First-principles data

When Nb₃Ta (Fm3̄m) is calculated with HSE06 hybrid DFT, the bulk modulus K is 187 GPa.
When CdScGaSe2Te2 (C2) is calculated with GGA-PBEsol, the bulk modulus K is 26 GPa.
When ZrRuNiZn (F4̄3m) is calculated with GGA-PBEsol, the bulk modulus K is 180 GPa.
We ran SevenNet-l3i5 (machine-learned potential) on Hf3WO8 (Immm) and found that its bulk modulus K is 198 GPa.
We ran PET-MAD-S 1.6 (machine-learned potential) on Si₇Ge₅P₁₆ (P1) and found that its bulk modulus K is 60 GPa.
We ran GGA-PBEsol on Pd₂AgGa (P4/mmm) and found that its bulk modulus K is 158 GPa.
When WCu₂Al (P4mm) is calculated with MACE-MPA-0 (machine-learned potential), the bulk modulus K is 189 GPa.
When BaCaZnBiAs (Cmc2₁) is calculated with MACE-MPA-0+D3(BJ) (machine-learned potential), the bulk modulus K is 39 GPa.
When BeMg₂ZnTe₄ (P4̄2m) is calculated with HSE06 hybrid DFT, the bulk modulus K is 45 GPa.
We ran SevenNet-l3i5 (machine-learned potential) on Sr₂SnO₃F₂ (P4/nmm) and found that its bulk modulus K is 83 GPa.
We ran GGA-PBEsol on Nb₃Al₅ (Cmmm) and found that its bulk modulus K is 142 GPa.
When Zr₂ZnAl (P4/mmm) is calculated with MACE-MPA-0 (machine-learned potential), the bulk modulus K is 101 GPa.
We ran PET-OMat-S (machine-learned potential) on Sc6Ir3Ni2Pd (Cmmm) and found that its bulk modulus K is 128 GPa.
We ran GGA-PBEsol on Ti₄GaC₂P (P6̄m2) and found that its bulk modulus K is 167 GPa.
We ran MACE-MPA-0 (machine-learned potential) on Ba₂MgInAu₄Zn₄ (C2/m) and found that its bulk modulus K is 48 GPa.
We ran GGA-PBEsol on HgCd₃SSe₃ (Cm) and found that its bulk modulus K is 54 GPa.
When KIF₆ (R3̄) is calculated with GGA-PBEsol, the bulk modulus K is 12 GPa.
We ran PET-OMAD-S (machine-learned potential) on Ti₆ZnTe₂ (P6̄2m) and found that its bulk modulus K is 121 GPa.
We ran HSE06 hybrid DFT on Ca₄Cu (Pm3̄m) and found that its bulk modulus K is 21 GPa.
When CuNi₂Al₃ (P4/mmm) is calculated with GGA-PBEsol, the bulk modulus K is 158 GPa.
We ran MACE-MPA-0+D3(BJ) (machine-learned potential) on ZnHg₂O₃ (Cc) and found that its bulk modulus K is 90 GPa.
We ran GGA-PBEsol on Pb₅STe₄ (C2/m) and found that its bulk modulus K is 47 GPa.
We ran HSE06 hybrid DFT on YPtAuAg (I4̄m2) and found that its bulk modulus K is 119 GPa.
When SrCaSn (F4̄3m) is calculated with HSE06 hybrid DFT, the bulk modulus K is 29 GPa.
When KHgInBr₆ (P312) is calculated with PET-OMat-S+D3(BJ) (machine-learned potential), the bulk modulus K is 17 GPa.
When CaIr₂SiGe (I4mm) is calculated with GGA-PBEsol, the bulk modulus K is 144 GPa.
When Ag2HgSnSTe3 (Cm) is calculated with PET-OMat-S (machine-learned potential), the bulk modulus K is 37 GPa.
When Hf₂MoRu (P4/mmm) is calculated with SevenNet-l3i5 (machine-learned potential), the bulk modulus K is 170 GPa.
We ran GGA-PBEsol on TiPdAu (I4mm) and found that its bulk modulus K is 186 GPa.
When ScPd2Ga2 (P-3m1) is calculated with GGA-PBEsol, the bulk modulus K is 119 GPa.
When Sr₂AgAuO₄ (C2/m) is calculated with CAM-B3LYP, the bulk modulus K is 91 GPa.
We ran GGA-PBEsol on Ni2Bi (Fd-3m) and found that its bulk modulus K is 135 GPa.